DFT results

Q: What does r2SCAN give for an O atom (bonded to 2 In and 1 Zn; 2.28 Å from the defect) at an O vacancy holding two H (charge +2; as one H on metal and a hydroxyl; the missing O was bonded to 2 In and 1 Ga; nearest metals Ga at 1.9 Å, In at 2.0 Å, In at 2.3 Å, Ga at 3.3 Å and Zn at 3.6 Å) in amorphous phase of InGaZnO4 (3 K/ps quench) (remark: such values missed their lab check; a learned potential made the glass)?
A: The ¹⁷O quadrupolar coupling constant C_Q is 4.13 MHz and the ηQ is 0.41.